Calculated properties

With r²SCAN and r²SCAN+rVV10, we obtain for ZnB2C8N8 (space group P-3m1) an electronic dielectric constant of 2.48, an ionic contribution to the dielectric constant of 1.25, an index of refraction (n) of 1.57, an optical birefringence of 0.012, a normal-incidence reflectance below the band gap of 0.050 and an optical polarizability of 22.3 Å³ per formula unit. Calculations on Fe(SeO3)F (space group P21/c) with hybrid DFT (HSE06) yield an electronic dielectric constant of 3.76, an index of refraction (n) of 1.94, an optical birefringence of 0.204, a normal-incidence reflectance below the band gap of 0.102 and an optical polarizability of 8.87 Å³ per formula unit. With hybrid DFT (HSE06), we obtain for CrOBr (space group Pmmn) an electronic dielectric constant of 4.53, an index of refraction (n) of 2.13, an optical birefringence of 0.305, a normal-incidence reflectance below the band gap of 0.130 and an optical polarizability of 6.74 Å³ per formula unit. Calculations on HgCdTe2 (space group I-42d) with r²SCAN and r²SCAN+rVV10 yield an electronic dielectric constant of 10.5, an ionic contribution to the dielectric constant of 5.57, an index of refraction (n) of 3.25, an optical birefringence of 0.007, a normal-incidence reflectance below the band gap of 0.280 and an optical polarizability of 25.2 Å³ per formula unit. Calculations on BaSr2As4 (space group Fdd2) with hybrid DFT (HSE06) yield an electronic dielectric constant of 9.17, an index of refraction (n) of 3.03, an optical birefringence of 0.569, a normal-incidence reflectance below the band gap of 0.254 and an optical polarizability of 36.4 Å³ per formula unit. Calculations on TlCu(SO4)(OH) (space group P21/m) with r²SCAN+rVV10 and HSE06 yield an electronic dielectric constant of 3.30, an ionic contribution to the dielectric constant of 12.2, an index of refraction (n) of 1.82, an optical birefringence of 0.089, a normal-incidence reflectance below the band gap of 0.084 and an optical polarizability of 11.7 Å³ per formula unit. With r²SCAN+rVV10 and PBEsol+U, we obtain for RbMnSb (space group P4/nmm) an electronic dielectric constant of 8.21, an ionic contribution to the dielectric constant of 2.79, an index of refraction (n) of 2.87, an optical birefringence of 0.545, a normal-incidence reflectance below the band gap of 0.233 and an optical polarizability of 15.7 Å³ per formula unit. Calculations on Cu2GaAlTe4 (space group I-42m) with r²SCAN and r²SCAN+rVV10 yield an electronic dielectric constant of 10.2, an ionic contribution to the dielectric constant of 1.71, an index of refraction (n) of 3.19, an optical birefringence of 0.105, a normal-incidence reflectance below the band gap of 0.273 and an optical polarizability of 38.8 Å³ per formula unit. With hybrid DFT (HSE06), we obtain for Y2InCl7 (space group Pnma) an electronic dielectric constant of 3.39, an index of refraction (n) of 1.84, an optical birefringence of 0.061, a normal-incidence reflectance below the band gap of 0.088 and an optical polarizability of 28.5 Å³ per formula unit. With DFT (r2SCAN), we obtain for YCo(CN)6 (space group P63/mmc) an electronic dielectric constant of 2.36, an ionic contribution to the dielectric constant of 0.94, an index of refraction (n) of 1.54, an optical birefringence of 0.043, a normal-incidence reflectance below the band gap of 0.045 and an optical polarizability of 23.0 Å³ per formula unit. With hybrid DFT (HSE06), we obtain for Y2Zr2O7 (space group C2/m) an electronic dielectric constant of 3.35, an index of refraction (n) of 1.83, an optical birefringence of 0.058, a normal-incidence reflectance below the band gap of 0.086 and an optical polarizability of 18.8 Å³ per formula unit. Calculations on Li2Nb4O11 (space group C2/m) with hybrid DFT (HSE06) yield an electronic dielectric constant of 3.71, an index of refraction (n) of 1.93, an optical birefringence of 0.172, a normal-incidence reflectance below the band gap of 0.100 and an optical polarizability of 25.2 Å³ per formula unit.